DFT results

| compound | case | functional | remark | binding energy Eb of the hafnium 4f7/2 level with respect to the vacuum level of the surface without adsorbates (calibrated to one measured line) [eV] |
|---|---|---|---|---|
| OH-terminated α-cristobalite SiO2(101) bearing 4.9 single Si–OH groups per square nanometer | Hf atom (in C2H7HfO3Zn; bonded to 3 O, and to 2 O of the surface) of the adsorbed product of the step Hf-O-H* + ZnEt2 → Hf-O-ZnEt* + C2H6 (earlier: HfCl4 binds at O-H and loses Cl as HCl, then H2O replaces the grafted group's Cl with OH, releasing HCl (three times)), at a coverage of 0.61/nm² | HSE06 ΔSCF on r²SCAN+rVV10 geometries | its lab check passed, but had no case like this; its calibration, in a metal, may not carry over; the product may have lower forms; less sure for a transition metal in a compound | 22.62 |
| clean monoclinic HfO2(001) slab | surface Hf atom (bonded to 6 O; 0.9 Å below the adsorbate-free surface's top heavy atom) beside reacted MeOH (split into CH3O (on Hf) and H (on O)), at a coverage of 0.95/nm² | r²SCAN ΔSCF on r²SCAN+rVV10 geometries | its lab check passed, but had no case like this; the surface is metastable, as it has a lower form; its calibration, in a metal, may not carry over; other products may be lower; less sure for a transition metal in a compound | 22.22 |